hexagonal Rh5W (space group P-62m), W(Rh)^0 (next to 10 Rh and 2 W), Rh-rich limit, 36-atom supercell
functional: hybrid DFT (HSE06)
remark: doubtful: it includes the strain energy of another functional's geometry
formation energy: 0.78 eV

MoSi2C3 (space group P63mc)
functional: rev-vdW-DF2
density of states within about 0.4 eV of the Fermi level: 0.314 states/eV per atom